Simulation summary

compound  system  theory  remark  result
Co_6 cluster on the clean RuO₂(110) surface  lowest-lying isomer found, unreacted with the support  r2SCAN+rVV10  this method missed its lab check; the slab's magnetism may be an artefact; the reference is hcp Co, though this method puts fcc lower  formation energy per atom relative to the bulk metal 0.75 eV
gold cluster (n = 3) on a bare TiN(111) substrate with an titanium-terminated surface  lowest-lying isomer found, unreacted with the support  RPBE  the same calculation in r2SCAN+rVV10 missed its lab check; the slab's magnetism may be an artefact  formation energy per atom relative to the bulk metal -1.10 eV; per-atom atomisation energy of the adsorbed cluster into gas-phase atoms, leaving the clean slab 3.55 eV
a 2-atom Mo cluster on monolayer MoTe2  lowest form found, unreacted with the surface  GGA-PBEsol  the same calculation in r2SCAN+rVV10 missed its lab check; rests on an intact structure that is metastable against reacting with the surface  formation energy per atom relative to the bulk metal 4.08 eV; per-atom atomisation energy of the adsorbed cluster into gas-phase atoms, leaving the clean slab 3.04 eV
3-atom W cluster on the bare α-MoO₃(010) surface  lowest-lying isomer found, unreacted with the support  rev-vdW-DF2  the same calculation in r2SCAN+rVV10 missed its lab check; may include a change of the surface itself; an atom lies within the surface; rests on an intact structure that is metastable against reacting with the surface  formation energy per atom relative to the bulk metal 1.35 eV; per-atom atomisation energy of the adsorbed cluster into gas-phase atoms, leaving the clean slab 7.39 eV